1. ordered FePd₂Ge₀.₅Si₀.₅ (space group P4/mmm): DFT (LDA) (remark: not the ground state) DOS within ~0.2 eV of EF 1.048 states/eV per atom, spin polarisation in the vicinity of the Fermi level -67.26 %, largest single-site spin moment (m_max) 2.516 Bohr magnetons
2. SiGa (space group Fm-3m): DFT (LDA) DOS within ~0.2 eV of EF 0.410 states/eV per atom, mean magnitude of the group velocity on the Fermi surface 13.57 10⁵ m/s, relative total energy (I-4m2 phase taken as zero) 45.93 meV atom⁻¹
3. GeBiInTe4 (space group I-4m2): revTPSS DOS within ~0.2 eV of EF 0.327 states/eV per atom
4. vanadium niobium tantalum carbide (V₂NbTa₂C₅) (space group Imm2): DFT (r2SCAN) DOS within ~0.2 eV of EF 0.428 states/eV per atom